First-principles data

BaCa$_2$PSb (space group #99) by GGA-PBEsol → lowest q = 0 optical phonon frequency ν$_{opt}$ (minus sign if imaginary) 55.21 cm-1, mean electronic dielectric constant ε$_∞$ 7.344, direction-averaged n(0) 2.710
monoclinic As2Se3 (space group P21/c), +1.5% biaxial strain in the (010) plane by rVV10 → lowest q = 0 optical phonon frequency ν$_{opt}$ (minus sign if imaginary) 16.04 cm-1
Cd$_2$Zn$_3$STe$_4$ (space group #160) by Stillinger-Weber (force field) → lowest q = 0 optical phonon frequency ν$_{opt}$ (minus sign if imaginary) 32.80 cm-1
Sr$_2$BN$_2$Br (space group #166) by GGA-PBEsol → lowest q = 0 optical phonon frequency ν$_{opt}$ (minus sign if imaginary) 52.78 cm-1, lattice thermal conductivity κ$_L$ along c at room temperature 2.780 W/m-K
In5N3As2 (space group R-3m) by PET-OMat-S (machine-learned potential) → lowest q = 0 optical phonon frequency ν$_{opt}$ (minus sign if imaginary) 47.70 cm-1
BaB$_2$GeO$_6$ (space group #148), -1.5% axial strain in the [0001] direction by r²SCAN → lowest q = 0 optical phonon frequency ν$_{opt}$ (minus sign if imaginary) 109.2 cm-1, mean electronic dielectric constant ε$_∞$ 3.107, direction-averaged n(0) 1.763, optical birefringence (extraordinary minus ordinary) -0.099
Y4Au3Cd (space group P4/mmm), on the lattice of Y4Au3Zn by GGA-PBEsol → lowest q = 0 optical phonon frequency ν$_{opt}$ (minus sign if imaginary) 43.59 cm-1
NiPtAl$_2$ (space group #123) by GGA-PBEsol → lowest q = 0 optical phonon frequency ν$_{opt}$ (minus sign if imaginary) 108.3 cm-1
Au$_2$Al (space group #194) by GGA-PBEsol → lowest q = 0 optical phonon frequency ν$_{opt}$ (minus sign if imaginary) 46.78 cm-1
BaSrPdGa (space group R3m) by r²SCAN → lowest q = 0 optical phonon frequency ν$_{opt}$ (minus sign if imaginary) 49.64 cm-1
Ti$_2$Sn$_3$S$_{10}$ (space group #164) by HSE06+D3(BJ) → lowest q = 0 optical phonon frequency ν$_{opt}$ (minus sign if imaginary) 19.62 cm-1
ZrCuSn (space group #187) by PET-OMat-S (machine-learned potential) → lowest q = 0 optical phonon frequency ν$_{opt}$ (minus sign if imaginary) 83.25 cm-1